Q: What does r²SCAN-D4//ωB97X-D3(BJ) give for the gas-phase dissociative ionization e⁻ + GaMe2(CF3) → GaMe(CF3) + CH3⁺ + 2 e⁻ (remark: not checked against measurements)?
A: The thermochemical threshold Eth(0 K) is 13.17 eV.